PtPdGeSi in Cm, no. 8 by MACE-MPA-0 (machine-learned potential) → E$_{f}$ -0.55 eV atom⁻¹